DFT results

HSE06 gives Sb at the Se position (site 2 of 2) in a sheet of Mo₄S₅Se₂Te (1 in 8) a substitution energy of 2.1 eV.

HSE06 gives V₄Cr (No. 166) a near-Fermi-level density of states (DOS, window half-width ≈ 0.2 eV) of 1.004 states/eV per atom.

HSE06 predicts that YInSe₃ (No. 11) has an E_form of -1.4 eV atom⁻¹.

r2SCAN+D3(BJ) predicts that a two-dimensional crystal of zirconium diselenide (ZrSe₂) (No. 187) (5 layers) has a cleavage energy of 0.7 J/m^2.

HSE06 predicts that the (100) surface of Hf2Zr3C5 (C2/m) (19.0 Å film) (remark: doubtful: it includes the strain energy of another functional's geometry) has a surface energy per unit area of 4.1 J/m^2.

PBEsol gives a (110)-oriented film of TiPd₂Sn (about 9 Å thick, with Pt for the outermost Pd) a work function Φ of 4.4 eV.

MACE-MPA-0 (machine-learned potential) gives the (10-11) surface of Ni6ZnGa8 (R-3) (11.1 Å film) a surface energy per unit area of 1.4 J/m^2.

PBEsol gives Pb substituting for Sn in LaAg2Sn (P63/mmc) (1 in 8) a substitution energy of 0.5 eV.

PBEsol predicts that a (112̄0)-oriented film of Ba₂Pt (about 9 Å thick, with Co for the outermost Pt) has a ⟨d_NN⟩ of 2.671 angstrom, a thickness between the outermost atoms of 6.194 angstrom and a d_NN between a substituted site and the rest of the film of 2.442 angstrom.

rSCAN predicts that the (100) surface of BaGaAl (P4/nmm) (8.9 Å film) (remark: doubtful: it includes the strain energy of another functional's geometry) has a surface energy per unit area of 0.7 J/m^2.

r²SCAN gives a (100)-oriented surface of RbLi₂F₃ (No. 71) (9.6 Å film) a VBM depth below vacuum of 7.2 eV.

HSE06 predicts that a (110)-oriented surface of TiTaNbRu₃ (No. 99) (4.3 Å film) has a work function Φ of 4.4 eV.

PBEsol predicts that vanadium at the Ta position (next to 4 Mo and 4 Ta) in Ta₇Mo (No. 2) (1 in 28) has a substitution energy of 0.4 eV.

PBEsol predicts that NbCo₂Cu (No. 225) has an average volume per atom of 12 Å3/atom.

HSE06 predicts that Ca₂Pt₃NiGe₄ (No. 115) has a near-Fermi-level density of states (DOS, window half-width ≈ 0.4 eV) of 0.372 states/eV per atom.

LDA gives a (112̄0)-oriented film of ruthenium monoboride (RuB) (about 7 Å thick) a work function Φ of 4.7 eV.